Formula	Symmetry	Theory	Result
SnB2TiSe6	R-3	HSE06 hybrid DFT	computed minimum direct band gap 1.087 eV
RbCaSbCl6	P312	r²SCAN+rVV10	mean atomic volume 32.6 Å³/atom